According to DFT-r2SCAN, an In atom (bonded to 6 O; 2.75 Å from the defect) at interstitial H (charge -1; as a hydroxyl; nearest metals Ga at 2.5 Å, Zn at 2.6 Å, Zn at 2.7 Å, In at 2.7 Å and Zn at 2.8 Å) in amorphous InGaZnO4 quenched at 270 K/ps (remark: such values missed their lab check, which had only other elements; a learned potential made the glass; it may ionize in a larger cell; metals trap two of the electrons, and in HSE06 such forms are almost never as stable as charge +1; includes a lasting rearrangement of the glass) has a ¹¹⁵In quadrupolar coupling constant C_Q of 204 MHz and an asymmetry η_Q of the quadrupole coupling tensor of 0.55.
According to HSE06 on r2SCAN geometries, an In atom (bonded to 5 O; to 6 O without the defect; 2.62 Å from the defect) at an O vacancy holding one H (charge +1; as H on metal; the missing O was bonded to 4 In; nearest metals In at 1.8 Å, In at 2.6 Å, In at 2.6 Å, In at 3.6 Å and In at 3.6 Å) in amorphous In2O3 (a-In2O3) (remark: such values missed their lab check, which had only other elements; a learned potential made the glass; includes a lasting rearrangement of the glass) has a ¹¹⁵In quadrupolar coupling constant C_Q of 317 MHz.
According to r2SCAN with semicore states, an In atom (bonded to 6 O at 2.07 to 2.31 Å) (the lower in coupling of 2 such) in amorphous indium-zinc oxide (1:1 In:Zn) (melt-quench model no. 2, without defects) (remark: such values missed their lab check, which had only other elements; a learned potential made the glass; the sign means little, as η is near 1) has a ¹¹⁵In quadrupolar coupling constant C_Q of 239 MHz.
According to HSE06 on r2SCAN geometries, an In atom (bonded to 5 O; 3.46 Å from the defect) at interstitial H (charge +1; as a hydroxyl; nearest metals Zn at 2.4 Å, Zn at 2.5 Å, In at 2.8 Å, Ga at 3.0 Å and In at 3.1 Å) in amorphous 2:1:2 indium-gallium-zinc oxide (remark: such values missed their lab check, which had only other elements; a learned potential made the glass) has a ¹¹⁵In quadrupolar coupling constant C_Q of 168 MHz.
According to DFT-r2SCAN, an In atom (bonded to 5 O; to 6 O without the defect; 3.89 Å from the defect) at an O vacancy holding two H (charge 0; as two H on metals; the missing O was bonded to 3 In and 1 Zn; nearest metals In at 2.1 Å, In at 2.2 Å, Zn at 2.3 Å, In at 3.1 Å and In at 3.2 Å) in amorphous 10:1:1 indium-gallium-zinc oxide (remark: such values missed their lab check, which had only other elements; a learned potential made the glass) has a ¹¹⁵In quadrupolar coupling constant C_Q of -309 MHz and an asymmetry η_Q of the quadrupole coupling tensor of 0.84.